Computed values

alpha-gallia in R-3c (+2.4% uniaxial strain parallel to [0001]) was studied in GGA-PBE, where its mean transverse strain equals -0.510 %.

Within GGA-PBEsol, RbCs4F3Br2 in P4/mmm is found to have a formation energy of -2.5 eV per atom.

Within GGA-PBE, Ti2Co2Cd in P4/mbm is found to have a lattice constant a of 7.125 Å and a lattice constant c of 2.882 Å.

Within PET-OMAD-S (machine-learned potential), Ge3N4 (trigermanium tetranitride) in I-43d is found to have a lowest optical phonon at the zone centre (negative if imaginary) of 141.2 cm⁻¹.